One C atom captured by the Mo monovacancy in cubic Al1 Mo3 (Pm-3n) was studied in r2SCAN (remark: not checked against measurements), where its common logarithm of the vacancy content per matrix atom that puts half of the C in C–vacancy complexes at 100 °C equals -24.8, its common logarithm of the vacancy content per matrix atom that puts half of the C in C–vacancy complexes at 400 °C equals -14.1 and its common logarithm of the vacancy content per matrix atom that puts half of the C in C–vacancy complexes at 800 °C equals -9.1.